Crystal & Symmetry & Method & Bulk elastic modulus [GPa] \\
\hline
SrHgS$_{2}$O$_{8}$ & R-3, no. 148 & SevenNet-l3i5 (machine-learned potential) & 50 \\